Calculated properties

We ran HSE06 on O vacancy with added S near the amorphous HfO2/amorphous In2O3 interface (2.0 Å into the a-HfO2 from interface 1) (remark: one site in one model; a lower structure may be missing; includes a wider rearrangement of the stack; not checked against measurements) and found that its Eb(S) at constant q = +2 (vs. free S atom, Eb > 0 means bound) is 2.69 eV and its sulfur binding energy (positive when bound, relative to the free atom) for EF at the bottom of the conduction band of amorphous In2O3 is 2.69 eV.